First-principles data

[r2SCAN ΔSCF on r2SCAN+rVV10 geometries] surface-hydroxylated m-HfO2(001) (7.6 OH_br/nm²), surface Hf atom (bonded to 6 O, and to N of the adsorbate; 1.1 Å below the adsorbate-free surface's top heavy atom) beside intact adsorbed N2H4, adsorbed at an areal density of 0.95/nm² (remark: its lab check passed, but had no case like this; its calibration, in a metal, may not carry over; less sure for a transition metal in a compound): Hf 4f7/2 core ionization energy (relative to the vacuum level of the surface with no adsorbate, calibrated using one experimental peak) = 21.38 eV